{"compound": "Fe2CuNi5 intermetallic", "space_group": "No. 47", "system": "+0.5% biaxial strain parallel to (001)", "method": "RPBE", "magnetic moment [μB/atom]": 1.13}
{"compound": "cobalt indium oxide Co8InO13", "space_group": "No. 148", "method": "PBE+U", "magnetic moment [μB/atom]": 0.95}
{"compound": "magnesium nickel oxide Mg3NiO4", "space_group": "No. 221", "method": "PBEsol", "remark": "not the ground state; doubtful", "magnetic moment [μB/atom]": 0.05}
{"compound": "Sb2RuFeO6", "space_group": "No. 146", "method": "PBE", "remark": "doubtful", "magnetic moment [μB/atom]": 0.37}
{"compound": "Mn", "space_group": "Im-3m", "system": "at 6 GPa", "method": "PBE", "remark": "doubtful", "magnetic moment [μB/atom]": 0.75}
{"compound": "europium silver phosphide Eu6Ag23P", "space_group": "No. 225", "method": "PBE+U", "magnetic moment [μB/atom]": 1.44}
{"compound": "Mn2P2O7", "space_group": "P21/c", "system": "-1.6% biaxial strain in the (001) plane", "method": "HSE06", "remark": "not the ground state", "magnetic moment [μB/atom]": 0.91}
{"compound": "potassium strontium vanadium oxide K2SrV2O7", "space_group": "No. 139", "method": "PBE+U", "magnetic moment [μB/atom]": 0.00}
{"compound": "lithium manganese nitride Li2MnN2", "space_group": "No. 164", "system": "uniaxial [1-100] strain of +1.5%, laterally clamped", "method": "HSE06", "magnetic moment [μB/atom]": 0.60}
{"compound": "IrCo2 intermetallic", "space_group": "No. 164", "system": "uniaxial strain ε = +2.4% along [0001]", "method": "PBEsol", "remark": "not the ground state", "magnetic moment [μB/atom]": 1.15}
{"compound": "CuGaTi2O6", "space_group": "P4/mmm", "method": "PBE", "magnetic moment [μB/atom]": 0.03}
{"compound": "ZnCr2O2Se2", "space_group": "Cm", "system": "spins ferromagnetic", "method": "PBEsol+U", "magnetic moment [μB/atom]": 0.86}
{"compound": "vanadium selenide VSe2", "system": "two-dimensional crystal", "method": "PBE", "remark": "doubtful", "magnetic moment [μB/atom]": 0.22}
{"compound": "MnBiSbTe4", "system": "two-dimensional crystal", "method": "LDA (VWN)", "magnetic moment [μB/atom]": 0.71}
{"compound": "molybdenum vanadium rhenium sulfide Mo2VReS8", "space_group": "No. 187", "method": "HSEsol", "magnetic moment [μB/atom]": 0.13}
{"compound": "lanthanum gadolinium oxide La3GdO6", "space_group": "No. 156", "method": "PBE0", "magnetic moment [μB/atom]": 0.70}
{"compound": "manganese zinc selenide MnZnSe2", "space_group": "No. 164", "method": "HSE06", "magnetic moment [μB/atom]": 1.25}
{"compound": "double perovskite Ba2NiMoO6", "space_group": "Fm-3m", "method": "r2SCAN", "remark": "not the ground state", "magnetic moment [μB/atom]": 0.20}
{"compound": "rutile MoO2", "space_group": "P42/mnm", "system": "+1.2% uniaxial strain along [001]", "method": "PBE", "magnetic moment [μB/atom]": 0.67}
{"compound": "lithium vanadium oxide Li8VO6", "space_group": "No. 148", "system": "-1% biaxial strain parallel to (0001)", "method": "PBE", "magnetic moment [μB/atom]": 0.07}
{"compound": "Ba2CoS2Br2", "space_group": "I4/mmm", "system": "spins alternating (110) planes", "method": "PBE", "remark": "doubtful", "magnetic moment [μB/atom]": 0.00}
{"compound": "CoPd intermetallic", "space_group": "No. 221", "lab value": "CoPd (phase not stated): saturation moment per atom = 1.16 μB", "method": "PBEsol", "magnetic moment [μB/atom]": 1.11}
{"compound": "LiCoGe2O6", "space_group": "No. 15", "method": "PBE+U", "magnetic moment [μB/atom]": 0.00}
{"compound": "CoAg2Cu", "space_group": "P-6m2", "system": "+1% biaxial strain in the (0001) plane, other dimensions held", "method": "WC", "magnetic moment [μB/atom]": 0.46}
{"compound": "Ru2Ir5Co5 intermetallic", "space_group": "No. 156", "system": "+3% biaxial strain parallel to (10-10)", "method": "PBEsol", "remark": "doubtful", "magnetic moment [μB/atom]": 0.68}
{"compound": "zirconium iron phosphide Zr4FeP", "space_group": "No. 124", "method": "PBE", "magnetic moment [μB/atom]": 0.00}
{"compound": "copper chromium oxide CuCrO2", "space_group": "No. 12", "system": "in the PdCrO2 lattice", "method": "AM05", "magnetic moment [μB/atom]": 0.00}
{"compound": "EuCaMn4P4", "space_group": "P2/m", "method": "PBE", "magnetic moment [μB/atom]": 1.48}
{"compound": "PrLuAgZn intermetallic", "space_group": "No. 99", "method": "PBEsol", "remark": "doubtful", "magnetic moment [μB/atom]": 0.63}
{"compound": "cubic perovskite LaFeO3", "system": "under 2 GPa pressure", "lab value": "LaFeO3 (orthorhombic perovskite, Pnma) at ambient pressure: saturation moment per atom = 0.0088 μB (single crystal, in a saturating field, weak ferromagnetic moment of canted antiferromagnet)", "method": "SCAN", "magnetic moment [μB/atom]": 0.82}
{"compound": "chromium aluminum oxide Cr2Al4O9", "space_group": "No. 55", "method": "PBE+U", "magnetic moment [μB/atom]": 0.40}
{"compound": "thallium zinc vanadium fluoride Tl2ZnVF7", "space_group": "No. 46", "method": "PBE+U", "magnetic moment [μB/atom]": 0.18}